Ge(100)-(2×1)-H with H–Ge–Ge–H dimers, after uptake of 1.6 O per nm², removal of one surface atom as GeH(g), periodic surface cell, 1.28 nm² in area / RPBE//r²SCAN+rVV10 (remark: not checked against measurements; a rebuilt layer, which a real surface needn't reach; an upper bound) / energy of removal at the most favourable site found, using surface ligands where any are needed 4.14 eV
initially bare InP(110), after adsorbing 2.7 Cl per nm², removal of one surface atom as InCl(g), 1.47 nm² cell / r²SCAN+rVV10 (remark: not checked against measurements; a rebuilt layer, which a real surface needn't reach; an upper bound) / energy of removal at the most favourable site found, using surface ligands where any are needed 2.67 eV
initially clean Cu(111) after adsorption of 13.7 I atoms per nm², removal of one surface atom as CuI2(g), periodic surface cell, 0.66 nm² in area / RPBE//r²SCAN+rVV10 (remark: not checked against measurements; a rebuilt layer, which a real surface needn't reach; an upper bound; r2SCAN+rVV10's magnetism here may be an artefact) / energy of removal at the most favourable site found, using surface ligands where any are needed 1.01 eV
hexagonal La2O3(0001) + 5.8 HBr/nm² (adsorbed on the bare surface), removal of one surface atom as LaBr3(g), periodic surface cell, 1.20 nm² in area / RPBE//r²SCAN+rVV10 (remark: not checked against measurements; a rebuilt layer, which a real surface needn't reach; an upper bound) / energy of removal at the most favourable site found, using surface ligands where any are needed 2.45 eV